Calculated properties

crystal	symmetry	functional	excess enthalpy over a mechanical mixture of Ibam SiSe2 and Ibam SiS2 [meV per atom]
SiSeS	Ima2, #46	PBE+D3(BJ)	4.295